Calculated properties

Within hybrid DFT (HSE06), Ta4Pt in I4/m is found to have a N(E) within ~0.4 eV of EF of 0.575 states/eV per atom.
Neutral Hf on the vanadium site (Hf_{V}) in ordered Hf0.5Ti0.5V4Si3 in C2 (32-atom cell) was studied in hybrid DFT (HSE06), where its N(E) within ~0.4 eV of EF equals 0.510 states/eV per atom.
ordered Ti2HfIr2CoAl0.5Ga1.5 in Fmm2 was studied in OFR2, where its N(E) within ~0.4 eV of EF equals 0.737 states/eV per atom.
Within hybrid DFT (HSE06), Sn substituting for Si (site 2 of 2) in WTiSi2C4 in P3m1 (5.56% Sn) (remark: doubtful: the cells may differ in a second way, such as a distortion that only some of them made, so their differences needn't come from the stated change) is found to have a N(E) within ~0.4 eV of EF of 0.135 states/eV per atom.
Neutral interstitial H (H_{i}) in CaAu2Ge2 in I4/mmm (25-atom cell) was studied in r2SCAN+SOC, where its N(E) within ~0.4 eV of EF equals 0.298 states/eV per atom.
Within r2SCAN+D3(BJ), a K-on-Na substitution (K_{Na}) in NaBi2 in Fd-3m (25% K) (remark: doubtful) is found to have a N(E) within ~0.4 eV of EF of 0.359 states/eV per atom.
Zn substituting for Pt in L12 CrPt3 in Pm-3m (1 in 24) was studied in hybrid DFT (HSE06), where its N(E) within ~0.4 eV of EF equals 0.568 states/eV per atom, its DOS spin polarization near EF equals 20.82 %, its net magnetic moment of the simulation cell (spin only) equals 25.69 μ_B and its largest on-site spin moment equals 3.482 μ_B.
Neutral Au on the Pt site (Au_{Pt}) in Ba6Pt2Au in P-31m (27-atom cell) was studied in r2SCAN+D3(BJ), where its N(E) within ~0.4 eV of EF equals 0.711 states/eV per atom.
Within DFT-PBEsol, the neutral Ir vacancy (V_{Ir}) (14-fold site) in Mg2Ir5AlB2 in P4/mbm (40-atom cell) is found to have a N(E) within ~0.4 eV of EF of 0.289 states/eV per atom.
CaPdNi3B in P6/mmm was studied in SCAN+rVV10, where its N(E) within ~0.4 eV of EF equals 0.559 states/eV per atom.
Within optB88-vdW, TaS2 (tantalum disulfide) in R-3m is found to have a N(E) within ~0.4 eV of EF of 0.478 states/eV per atom.
Al substituting for Co in TiCoNi2 in P4/mmm (1 in 8) was studied in DFT (r2SCAN), where its N(E) within ~0.4 eV of EF equals 0.445 states/eV per atom, its DOS spin polarization near EF equals -55.59 %, its net magnetic moment of the simulation cell (spin only) equals 2.848 μ_B and its largest on-site spin moment equals 0.919 μ_B.